Simulation summary

formula & symmetry & system & method & remark & surface formation energy [J m⁻²] \\
\hline
PtLu2 & Pnma & (010)-oriented surface, 9.2 Å slab & r²SCAN & - & 1.26 \\
La3PAs2 & Immm & (010) surface, 12.1 Å film & PET-MAD-S 1.6 (machine-learned potential) & - & 0.63 \\
SnBa5S6 & C2/m & (010)-oriented surface, 6.6 Å slab & r²SCAN & - & 0.76 \\
Cu2RuSc8 & C2/m & (110)-oriented surface, 13.4 Å slab & HSEsol & doubtful: it includes the strain energy of another functional's geometry & 1.68 \\
Ba2SrAg & Pnma & (100) surface, 4.2 Å film & MACE-MPA-0 (machine-learned potential) & - & 0.32 \\
Al3Mn & P42/mnm & (100)-oriented surface, 12.4 Å slab & r2SCAN+rVV10 & doubtful: it includes the strain energy of another functional's geometry & 1.78 \\
CrAgSrTe3 & P21/m & (010)-oriented surface, 8.4 Å slab & LDA+U & doubtful: it includes the strain energy of another functional's geometry & 0.64 \\
BiZr & P4/nmm & (110)-oriented surface, 11.2 Å slab & LDA & doubtful: it includes the strain energy of another functional's geometry & 0.90 \\
Pb4SnS5 & I4/m & (110) surface, 6.6 Å film & HISS & doubtful: it includes the strain energy of another functional's geometry & 0.26 \\
Al3InSb4 & R3m & (11-20)-oriented surface, 8.8 Å slab & LDA & doubtful: it includes the strain energy of another functional's geometry & 0.66 \\
Al3PdRh2Hf3 & P-62m & (10-10)-oriented surface, 18.5 Å slab & r²SCAN & - & 2.26 \\
HfZrB4 & P6/mmm & (11-20) surface, 9.4 Å film & optB88-vdW & doubtful: it includes the strain energy of another functional's geometry & 3.75 \\